DFT results

compound	space group	case	method	remark	result
clean MnO(100)	-	top Mn atom (originally bonded to 5 O), 1.35 nm² cell	r2SCAN+rVV10	-	Bader charge q of the manganese atom 1.43 e; minimum Mn-surface bond length 2.17 Å
GaN	-	point defect Agᵢ, in its lowest form at each charge	DD-r2SCAN	not checked against measurements	lowest eigenvalue of the elastic dipole tensor in charge state +2, with the Fermi level at the VBM (positive for lattice expansion) 25.8 eV; elastic dipole P_mid (intermediate eigenvalue, positive for outward expansion of the crystal), charge +2, EF = VBM 25.9 eV; elastic dipole tensor, max. principal value (q = +2, EF at VBM, > 0 for expansion) 27.0 eV
clean TiC(100)	-	HfCl4 adsorbed on a full inhibitor layer of butanethiol (bound by BuSH → C4H9S* + H*; 2.5 per nm²), less one molecule per cell,, 1.21 nm² cell, gas at 10 Pa	transition-state theory on rev-vdW-DF2//r2SCAN+rVV10	not checked against measurements; with estimated vibrations	log10 θeq of the intact molecule at 250 °C, neglecting reactions 0.0
H-covered Si(001)-2×1, strained by +3.0% in its plane	-	reaction Ge2H6(g) + H* → GeH3* + GeH4(g) (exchange with a surface group; the molecule's Ge atom gives one of its own H atoms to the leaving group, and takes the surface's) at a surface Si atom, 2.51 nm² cell	transition-state theory on rev-vdW-DF2//r2SCAN+rVV10	not checked against measurements	common logarithm of the rate constant in s⁻¹ for the adsorbed reactant to cross the barrier at 800 °C 7.0; common logarithm of the rate constant in s⁻¹ for the adsorbed reactant to cross the barrier at 1000 °C 8.1
wurtzite AlN alloyed with Mg and V at 8.33% and 4.17% of the cation sites, respectively	-	stress-free, one quasi-random Al42Mg4V2N48 cell	GGA-PBEsol	not checked against measurements	a 3.138 Å; unit-cell dimension along the c axis 4.997 Å
Cl2 adsorbed on bare Ru(0001)	-	coverage 0.99 per nm², reacted: split into 2 × Cl (on Ru), 1 Cl-Cl bond opened	RPBE	the same calculation in r2SCAN+rVV10 missed its lab check	reactive adsorption energy relative to the gas-phase molecule (negative = exothermic) -4.26 eV
clean Ir(111)	-	C atom (bonded to H and 2 C, and to Ir of the surface; one of 2 alike) of intact adsorbed pyrrole, coverage 0.98 per nm²	r2SCAN ΔSCF on r2SCAN+rVV10 geometries	its lab check passed, but had no case like this	C 1s core-level binding energy relative to EF (calibrated against one experimental peak) 284.55 eV
N₂/RuAl(110), clean surface	-	coverage 1.00 per nm², intact	RPBE	-	shortest N(adsorbate)-Ru(surface) bond length 1.98 Å
the aqueous cleavage of the Y-O bond of YF2(H2O)-OY(OH)2(H2O) (a cluster model of Y2O3) by HF2⁻	-	3 further explicit waters, etchant at 1 mol/L, a path on which the metal first binds the new group	r2SCAN-D4/SMD//B3LYP-D4	this method missed its lab check; in ωB97M-V/SMD it lies below a neighboring minimum, so is no barrier from that side; includes the metal's uptake of water; the metal may hold too few waters; forms with a further bridge, which can be much lower, were left out	Gibbs energy ΔG of the Y–O bond-breaking transition state TS3 at 25 °C referenced to infinitely separated reactants -104.1 kJ/mol
RuO₂Cl₂⁻(g) → RuO₂Cl(g) + Cl⁻(g)	-	-	ωB97M-V//ωB97X-D3(BJ)	not checked against measurements	E_diss at 0 K 2.34 eV
N incorporated at one Si lattice site in the surface plane of CoSi(100) with mixed Co–Si termination	-	N relaxes off the site	rev-vdW-DF2	this method missed its lab check on pure metals; the clean slab may be magnetic	E_subst for N replacing Si, with μ(N) = E(NH₃, gas) − (3/2)E(H₂, gas) and μ(Si) = E(solid Si) per atom 2.64 eV
cyclo[CCH(O)CH2CH2CCHCHCH] adsorbed on Rh(111)	-	-	r2SCAN+rVV10//rev-vdW-DF2	the same calculation in rev-vdW-DF2 missed its lab check; the slab's lower magnetic state isn't used	reaction energy to form it from the gases H₂O, CH₄ and H₂ 7.86 eV
a-InGaZnO₄	-	O atom (neighbours Ga at 1.86 Å (which has 4 O), Zn at 1.98 Å (4 O), Zn at 2.01 Å (3 O); 3.25 Å from the defect) at an O vacancy (charge +1; the missing O was bonded to 2 Ga and 2 Zn; nearest metals Ga at 1.6 Å, Zn at 1.9 Å, Zn at 2.4 Å, Ga at 2.4 Å and Zn at 3.5 Å)	r²SCAN	not checked against measurements; a learned potential made the glass; this form is never the stable one in HSE06	isotropic ¹⁷O hyperfine constant a_iso -42.7 MHz; smallest-magnitude ¹⁷O A-tensor principal component -33.3 MHz; intermediate-magnitude principal component of the oxygen-17 hyperfine interaction -33.4 MHz; largest-magnitude principal value of the ¹⁷O hyperfine tensor -61.4 MHz
slab model of the monoclinic Hf₀.₅Zr₀.₅O₂ (110) surface (P21/c, free-standing, 8 cation layers)	-	Hf and Zr in alternate planes, at -3% biaxial strain, bare	r2SCAN+rVV10	the same calculation in HSE06 missed its lab check; the k-mesh can miss a band edge	E_vac − E_VBM(bulk) on the side with the higher vacuum level 6.39 eV; ionisation potential from the bulk valence band maximum at the lower-vacuum-level face 6.33 eV
amorphous In-Ga-Zn oxide (In:Ga:Zn = 3:1:1)	-	Ga atom (bonded to 4 O; to 5 O without the defect; 2.01 Å from the defect) at an O vacancy (charge +2; the missing O was bonded to 1 In and 2 Ga; nearest metals Ga at 2.0 Å, In at 2.1 Å, Ga at 2.3 Å, Zn at 2.7 Å and In at 3.4 Å)	r²SCAN	not checked against measurements; a learned potential made the glass; without the cell's charged background, about 0.2 eV higher per unit of positive charge; with the core hole its sign may differ	initial-state contribution to the Ga 1s binding energy shift from the average over Ga atoms in the defect-free film 0.63 eV; initial-state ΔBE(Ga 1s) vs. the same atom without the defect 0.47 eV
SiO₂	-	Si PKA, α-quartz structure, bonded to 4 O, 180-atom cell at 0 K, kicked along [-0.76 1 -0.24 0.7], 9° from pointing at a bonded neighbour, on a line that passes 0.2 Å from the O atom 1.6 Å ahead	r2SCAN molecular dynamics	this method missed its lab check in oxides	displacement threshold energy Ed for creating a stable defect of any kind 28.4 eV; threshold displacement energy for Frenkel pair formation (not necessarily involving the struck atom) 28.4 eV
beta-Ga₂O₃	-	point defect Cr(Ga), on the 4i site with 6 O neighbours at a mean 2.00 Å	r2SCAN with HSE06 band edges	less sure for a partly filled d or f shell; the host's gap may be too narrow; this method missed its lab check	charge-state transition level (0/+) referenced to the VBM 1.68 eV; charge-state transition level (0/+) under the CBM 2.51 eV
gaseous GaH3(thf)⁺	-	doublet, cation of: trihydrido(tetrahydrofuran)gallium	ωB97X-D3(BJ)	-	widest angle at gallium between Ga–H and Ga–O bonds 110 °
interstitial H near the interface of nitrided SiO2 on 4H-SiC(11-20)	-	3.8 Å into the amorphous SiO2 from interface 2, bonded to 1 N at charge +1, bonded to 1 Si at charge -1	HSE	one site in one model; its depth differs with its charge; this method missed its lab check; includes rebonding	ΔQ = (Σ mi ΔR_i²)^½ between charge states +1 and -1 7.7 amu^½ Å
a shorted capacitor of monoclinic (P21/c) HfO2 (001) between Ti-ended TiN(111) electrodes	-	8 cation planes thick, clamped to the polar phase's lattice, twofold axis a along the polar phase's long axis, rock-salt TiN strained to fit the film, abrupt single-domain model	PBEsol with a finer k-mesh on r2SCAN+rVV10 geometries	not checked against measurements	E(capacitor) − E(same capacitor, polar film) -14 meV per formula unit
wurtzite AlN alloyed with Mg and Hf at 16.7% and 16.7% of the cation sites, respectively	-	(0001) film at +1% biaxial strain, one quasi-random Al32Mg8Hf8N48 cell	DFT-LDA	not checked against measurements	longitudinal bulk acoustic wave velocity along the c axis, open circuit 7.36 km s⁻¹
clean Si(001)-2×1, with one C atom in the nearest like top site that isn't bonded to the site	-	reaction BH3(g) → BH2* + H* (dissociative adsorption) at the two atoms of one dimer (bare Si and bare Si), 2.36 nm² cell	RPBE//r2SCAN+rVV10	not checked against measurements	E_ads before reaction (negative = bound) -1.67 eV; energy of reaction, from isolated reactants to product -1.66 eV
Sr2Pd3P3	Immm	r2SCAN structure, axes a < b < c	r²SCAN	-	a-axis ρ₀λ figure of merit in the constant-mean-free-path approximation 20.9 ×10⁻¹⁶ Ω m²; ρ₀λ product along b (constant mean free path approximation) 22.6 ×10⁻¹⁶ Ω m²; ρ₀λ product along c (constant mean free path approximation) 60.3 ×10⁻¹⁶ Ω m²; resistivity scaling figure of merit ρλ (constant-λ approximation, from orientation-averaged σ) 27.6 ×10⁻¹⁶ Ω m²
reaction MoO2I2(g) + 3/2 Si2H6(g) → Mo(s) + SiI2(g) + 2 SiO(g) + 9/2 H2(g)	-	-	ωB97M-V with measured sublimation enthalpies	this method missed its lab check	heat of reaction at 298 K (ΔH) 1.18 eV
two-atom system of uncharged Fe and Y in free space	-	lowest electronic state found, spin-unrestricted	scalar-relativistic MP2	less sure, as one determinant describes the pair poorly; unlike r2SCAN's	excess of α over β electrons at an interatomic distance of 2 Å 3
rearranged configuration of F-bearing a-Al₂O₃ after HF adsorption at 3.6 molecules/nm²	-	removal of one surface atom as AlF3(g), 1.11 nm² cell	HSE06//r2SCAN+rVV10	not checked against measurements; a rebuilt layer, which a real surface needn't reach; an upper bound; one patch of a glass that a learned potential made	E_removal (easiest site found, any ligands from the surface) 3.11 eV
Cl/Si₀.₅Ge₀.₅(100)-(2×1) at a coverage of 1 Cl per dimer atom	-	recoil ejection of Cl from the surface, kick 50° from the outward normal at a random open azimuth to the Cl atom, which has 1 Cl-Ge bond to the surface and is outermost, 1.22 nm² cell at 0 K, one trajectory after a recoil of 5.251 eV	r2SCAN molecular dynamics	-	ΔE_pot(t = 16.89 fs) 0.82 eV; ΔE_pot(t = 39.75 fs) 2.59 eV; ΔE_pot(t = 69.73 fs) 3.34 eV; ΔE_pot(t = 102.16 fs) 3.60 eV
gas-phase reaction PdCl2(tmeda) → PdCl2 + tmeda	-	tmeda: tetramethylethylenediamine	ωB97M(2)//PBE0-D3(BJ)	not checked against measurements; far from the other functionals; spin-orbit coupling is treated only roughly	BDE at 298 K 352.3 kJ/mol
one In atom on free-standing monolayer 1H-MoS2 with two neighbouring S vacancies in the upper face	-	-	HSE06+rVV10 on r2SCAN+rVV10 geometries	the same calculation in r2SCAN+rVV10 missed its lab check	maximum binding energy over all sites, relative to the free atom (positive = bound) 2.84 eV; transition-state energy for penetration relative to the free atom 1.86 eV; relative energy of the deepest site (zero: adatom on pristine sheet) -1.35 eV; relative energy of the pass-through transition state (zero: adatom on pristine sheet) 3.35 eV
amorphous In-Ga-Zn-O (In:Ga:Zn = 1:3:2)	-	O atom (bonded to 2 Ga and 1 Zn; 3.35 Å from the defect) at interstitial H (charge -1; as a hydroxyl; nearest metals Ga at 2.4 Å, Zn at 2.5 Å, Zn at 2.5 Å, Zn at 2.7 Å and Ga at 2.7 Å)	HSE06 on r2SCAN geometries	such values missed their lab check; a learned potential made the glass; metals trap two of the electrons, and in HSE06 such forms are almost never as stable as charge +1; includes a lasting rearrangement of the glass	¹⁷O C_Q 5.47 MHz
wurtzite Al₀.₆₇Sc₀.₃₃N doped with 16.7% Y on the cation sites	-	(0001) film at -1% biaxial strain, one quasi-random Al24Sc16Y8N48 cell	DFT-LDA	the same calculation in r2SCAN+rVV10 missed its lab check	thickness coupling coefficient kt² 28.2 %
amorphous In-Ga-Zn-O (In:Ga:Zn = 1:3:6)	-	O atom (bonded to 1 Ga and 3 Zn; to 1 Ga and 2 Zn without the defect; 2.94 Å from the defect) at interstitial H (charge -1; as a hydroxyl; nearest metals Zn at 2.4 Å, Zn at 2.4 Å, Zn at 2.6 Å, Ga at 2.7 Å and Ga at 2.8 Å)	HSE06 on r2SCAN geometries	such values missed their lab check; a learned potential made the glass; metals trap two of the electrons, and in HSE06 such forms are almost never as stable as charge +1; includes a lasting rearrangement of the glass	¹⁷O C_Q -3.93 MHz